According to MACE-MPA-0 (machine-learned potential), Al2B6Ni (space group R-3m, #166) has an incompressibility of 220 GPa. At the PET-OMat-S (machine-learned potential) level, BaMoS3 (space group P63/mmc, #194) shows an E_form of -1.2 eV per atom. According to PBEsol, HfZrSn2O8 (space group Pm) has a density of 4.701 g/cm3, a ⟨dNN⟩ of 1.982 Å, an a-axis lattice constant of 5.981 Å, a cell parameter along the b axis of 3.939 Å, a length of lattice vector c of 9.524 Å and a lattice angle β of the conventional cell of 90.00 deg. At the PBEsol level, CdZn4SSe4 (space group Imm2) shows an E_form of -0.6 eV per atom.